DFT results

formula & symmetry & case & functional & remark & result \\
\hline
barium silver tin sulfide BaAg$_{2}$SnS$_{4}$ & I222, #23 & - & Boltzmann equation in r2SCAN+rVV10 & - & off-diagonal share of the phonon thermal conductivity at 300 K (r2SCAN including dispersion interactions) 17.49 %; max/min LTC anisotropy at 300 K (DFT-r2SCAN + BTE) 1.54; lowest principal lattice thermal conductivity at 300 K from the phonon Boltzmann equation with r2SCAN force constants 0.64 W m⁻¹ K⁻¹; mean relative phonon linewidth at 300 K (dispersion-corrected r2SCAN) 7.1 %; directionally averaged lattice thermal conductivity κ$_{L}$ at 300 K from the r2SCAN phonon BTE 0.80 W m⁻¹ K⁻¹ \\
MoSi2O6 & C2/c & - & r2SCAN+U & - & crystal density 3.73 g cm⁻³; decomposition energy (negative if stable) 85 meV atom⁻¹ \\
SrScIO6 & P-31c & - & DFT (r2SCAN) & - & BTE-calculated LTC along the a axis at 300 K using r2SCAN 6.25 W m⁻¹ K⁻¹; b-axis lattice thermal conductivity at 300 K from the Boltzmann transport equation with r2SCAN 6.25 W m⁻¹ K⁻¹; lattice thermal conductivity along [001] at 300 K obtained by solving the BTE with r2SCAN force constants 3.79 W m⁻¹ K⁻¹; Λ at κ$_{cum}$/κ$_{L}$ = 0.5 (r2SCAN phonon BTE, 300 K) 24.7 nm; direction-averaged phonon thermal conductivity of the isotopically pure crystal at 300 K from the Boltzmann transport equation with r2SCAN 5.44 W m⁻¹ K⁻¹; Γ$_{4ph}$/Γ$_{total}$ of heat-carrying phonons at 300 K (r2SCAN, BTE) 4.7 % \\
ErMn2Ge2 & I4/mmm & - & DFT (r2SCAN) & 4f moments left out & magnetization M 0.00 μB per atom \\
KHg12 & Im-3 & - & r2SCAN, with independent particles & - & imaginary part of the film's refractive index at 248 nm 1.97; film n at 248 nm 0.77 \\
Cs$_{2}$SiSe$_{4}$ & C2/m, #12 & - & DFT (r2SCAN) & - & attenuation length at a wavelength of 30.4 nm from time-dependent DFT 172.0 nm; attenuation length at a wavelength of 58.4 nm from time-dependent DFT 16.6 nm; reflectivity at 30.4 nm (TDDFT) 0.21 %; reflectivity at 58.4 nm (TDDFT) 7.2 % \\
calcium aluminum oxide CaAl$_{12}$O$_{19}$ & P6$_{3}$mc, #186 & - & DFT (r2SCAN) & - & Λ at κ$_{cum}$/κ$_{L}$ = 0.5 (r2SCAN phonon BTE, 300 K) 3.1 nm; Γ$_{4ph}$/Γ$_{total}$ of heat-carrying phonons at 300 K (r2SCAN, BTE) 10.5 % \\
τ-MnAl (201) & P4/mmm, #123 & - & DFT (r2SCAN) & - & work function φ 4.33 eV \\
LaMg4Zn2 & Cmmm & - & DFT (r2SCAN) & - & crystal density 3.83 g cm⁻³; decomposition energy (negative if stable) 3 meV atom⁻¹; cohesive energy per atom 2.16 eV atom⁻¹; DOS at the Fermi level 0.55 per eV per atom \\
magnesium aluminum sulfide Mg$_{3}$Al$_{2}$S$_{6}$ & R3, #146 & - & r2SCAN+rVV10 & - & rigidity modulus 20 GPa; modulus of elasticity in tension 52 GPa \\
LiGaGeO4 & Imma & (121) surface & DFT (r2SCAN) & - & surface energy per unit area 1.31 J m⁻² \\
Pd8Te & I4/mmm & - & r2SCAN+rVV10 & - & bulk modulus K 180 GPa \\